With DFT-PBEsol, we obtain for Mo-site Se in orthorhombic MoP$_2$ in Cmc2$_1$, no. 36 (on 1 of 12 sublattice sites) a density of states within about 0.4 eV of the Fermi level of 0.192 states/eV per atom. With DFT-r2SCAN, we obtain for Fe substituting for Co (next to 9 Co and 3 Cu) in Co3Ni3Cu in R3m (16.7% Fe) a density of states within about 0.4 eV of the Fermi level of 0.924 states/eV per atom, a spin polarisation near the Fermi level of -68.82 %, a net spin moment of the cell of 15.3 μB and a largest spin moment on one atom of 2.692 μB. Calculations on a neutral Al monovacancy in rhombohedral Al$_3$RhCa$_2$ in R$\bar{3}$m, no. 166 (supercell of 24 atoms) with HISS yield a density of states within about 0.4 eV of the Fermi level of 0.390 states/eV per atom. Calculations on Hf3Zr3GaBi2 in P-62m with vdW-DF3-opt2 yield a density of states within about 0.4 eV of the Fermi level of 0.450 states/eV per atom. Calculations on a neutral Al-on-Ag antisite in Ag2CuAl2 in R-3m (35-atom cell) with DFT-HSE06 yield a density of states within about 0.4 eV of the Fermi level of 0.254 states/eV per atom. Calculations on Y substituting for Sc in ScRhGe in Pnma (1 in 8) with WC yield a density of states within about 0.4 eV of the Fermi level of 0.501 states/eV per atom. With N12, we obtain for Ge substituting for In (10-fold site) in NiIn5 in I4/mcm (1 in 20) (remark: doubtful) a density of states within about 0.4 eV of the Fermi level of 0.365 states/eV per atom. With DFT-HSE06, we obtain for Ca-site La (site 2 of 3) in orthorhombic Ca$_5$Sr$_3$ in Cmmm, no. 65 (on 1 of 20 sublattice sites) a density of states within about 0.4 eV of the Fermi level of 0.978 states/eV per atom. Calculations on a neutral Cs monovacancy in tetragonal Cu$_4$CsS$_3$ in P4/mmm, no. 123 (supercell of 32 atoms) with HSE12s yield a density of states within about 0.4 eV of the Fermi level of 0.424 states/eV per atom. With AM05, we obtain for Ru-site Pd in cubic Cu$_4$RuNb in F$\bar{4}$3m, no. 216 (Pd doping level: 25%) a density of states within about 0.4 eV of the Fermi level of 0.525 states/eV per atom. With DFT-r2SCAN, we obtain for tetragonal Ga$_6$ZrMg in P4/mmm, no. 123 a density of states within about 0.4 eV of the Fermi level of 0.335 states/eV per atom. With DFT-r2SCAN, we obtain for a neutral Nb monovacancy in tetragonal Mo$_6$WNb in P4/mmm, no. 123 (supercell of 32 atoms) a density of states within about 0.4 eV of the Fermi level of 0.575 states/eV per atom. With optPBE-vdW, we obtain for Sc4Co15NiAl4 in R3m a density of states within about 0.4 eV of the Fermi level of 1.215 states/eV per atom, a spin polarisation near the Fermi level of -42.62 % and a largest spin moment on one atom of 1.005 μB. Calculations on a neutral Ir monovacancy (site 3 of 3) in orthorhombic PtIr$_5$Hf$_2$ in Pbam, no. 55 (supercell of 32 atoms) with r2SCAN+SOC yield a density of states within about 0.4 eV of the Fermi level of 0.634 states/eV per atom. Calculations on orthorhombic Cu$_4$Ca$_2$GeAs$_3$ in C222, no. 21 with HISS yield a density of states within about 0.4 eV of the Fermi level of 0.201 states/eV per atom. Calculations on tetragonal In$_3$PtMg$_{12}$ in P4/mmm, no. 123 with vdW-DF2 yield a density of states within about 0.4 eV of the Fermi level of 0.419 states/eV per atom. With DFT-HSE06, we obtain for O-site H (next to 1 Cu) in orthorhombic CuCa$_2$O$_3$ in Immm, no. 71 (H doping level: 3.7%) a density of states within about 0.4 eV of the Fermi level of 0.096 states/eV per atom. Calculations on neutral antisite Al on the Hf sublattice (site 2 of 5) in tetragonal Al$_3$Hf$_{12}$Mg in P4/mmm, no. 123 (supercell of 32 atoms) with r2SCAN+D3(BJ) yield a density of states within about 0.4 eV of the Fermi level of 0.751 states/eV per atom. Calculations on a neutral N monovacancy (site 2 of 4) in rhombohedral Al$_3$Ga$_2$N$_4$P in R3m, no. 160 (supercell of 30 atoms) with DFT-HSE06 yield a density of states within about 0.4 eV of the Fermi level of 0.109 states/eV per atom. With optPBE-vdW, we obtain for tetragonal Rh$_4$MgSr$_2$Ge$_3$ in P$\bar{4}$m2, no. 115 a density of states within about 0.4 eV of the Fermi level of 0.438 states/eV per atom. Calculations on Ge-site Bi (next to 8 Pd and 1 Zr) in orthorhombic Pd$_3$ZrGe$_2$ in Pmc2$_1$, no. 26 (on 1 of 8 sublattice sites) with DFT-PBEsol yield a density of states within about 0.4 eV of the Fermi level of 0.567 states/eV per atom. With WC, we obtain for Mg5La2Y in C2/m a density of states within about 0.4 eV of the Fermi level of 0.853 states/eV per atom. With DFT-PBEsol, we obtain for rhombohedral TaS$_2$ in R$\bar{3}$m, no. 166 a density of states within about 0.4 eV of the Fermi level of 0.464 states/eV per atom. Calculations on a neutral Zn monovacancy (next to 2 Mg, 1 Ni and 9 Zn) in triclinic Zn$_{11}$NiMg in P$\bar{1}$, no. 2 (supercell of 26 atoms) with AM05 yield a density of states within about 0.4 eV of the Fermi level of 0.291 states/eV per atom. Calculations on Co-site Fe in tetragonal Ni$_2$CoMn in P4/mmm, no. 123 (Fe doping level: 25%) with DFT-r2SCAN yield a density of states within about 0.4 eV of the Fermi level of 0.586 states/eV per atom, a spin polarisation near the Fermi level of -44.29 %, a net spin moment of the cell of 27.64 μB and a largest spin moment on one atom of 3.519 μB. With rev-vdW-DF2, we obtain for monoclinic ScY$_4$Se$_7$ in Cm, no. 8 a density of states within about 0.4 eV of the Fermi level of 0.242 states/eV per atom. With DFT-PBEsol, we obtain for Co-site Pd (site 1 of 2) in hexagonal Co$_6$WNb in P$\bar{6}$m2, no. 187 (on 1 of 18 sublattice sites) a density of states within about 0.4 eV of the Fermi level of 0.897 states/eV per atom, a spin polarisation near the Fermi level of -5.95 % and a largest spin moment on one atom of 0.297 μB. Calculations on monoclinic BiPd$_8$Pt$_2$ in C2/m, no. 12 with DFT (LDA) yield a density of states within about 0.4 eV of the Fermi level of 1.254 states/eV per atom. Calculations on Au-site Pt in tetragonal CuAu$_2$Ti in P4/mmm, no. 123 (on 1 of 16 sublattice sites) with BEEF-vdW (remark: doubtful: the cells may differ in a second way, such as a distortion that only some of them made, so their differences needn't come from the stated change) yield a density of states within about 0.4 eV of the Fermi level of 0.620 states/eV per atom, a spin polarisation near the Fermi level of 20.03 %, a net spin moment of the cell of 7.114 μB and a largest spin moment on one atom of 0.688 μB. With DFT-PBEsol, we obtain for Fe-site Co (site 1 of 2) in hexagonal Fe$_2$Yb in P6$_3$/mmc, no. 194 (Co doping level: 4.17%) (remark: doubtful) a density of states within about 0.4 eV of the Fermi level of 3.520 states/eV per atom and a net spin moment of the cell of 34.96 μB. Calculations on a neutral Sn vacancy in Ti6PdSn in Pm-3 (32-atom cell) with DFT-r2SCAN yield a density of states within about 0.4 eV of the Fermi level of 1.210 states/eV per atom. Calculations on a neutral As vacancy (site 1 of 3) in Sr2MgCu3As4 in P-4m2 (40-atom cell) with DFT-HSE06 yield a density of states within about 0.4 eV of the Fermi level of 0.105 states/eV per atom.